With PET-OMat-S+D3(BJ) (machine-learned potential), we obtain for SnGe2N4 [P2_1/m, #11] a longitudinal speed of sound in a polycrystal of 6.561 km/s, a transverse speed of sound in a polycrystal of 3.341 km/s and an elastic Debye temperature of 463.9 K.
Calculations on normal spinel Mg2SnO4 [Fd-3m] with DFT-PBE yield a longitudinal speed of sound in a polycrystal of 6.926 km/s, a transverse speed of sound in a polycrystal of 3.743 km/s and an elastic Debye temperature of 544.6 K. In experiments on it, the longitudinal speed of sound is 6.83 km/s (spinel, polycrystal) and the transverse speed of sound is 3.91 km/s (spinel, polycrystal).
With DFT-PBEsol, we obtain for ordered GaSb0.5As0.25P0.25 [P-42m, #111] a longitudinal speed of sound in a polycrystal of 4.593 km/s, a transverse speed of sound in a polycrystal of 2.654 km/s and an elastic Debye temperature of 300.8 K.
With DFT-PBE, we obtain for InAl2AsSb2 [Cm, #8] a longitudinal speed of sound in a polycrystal of 4.354 km/s, a transverse speed of sound in a polycrystal of 2.471 km/s and an elastic Debye temperature of 264.1 K.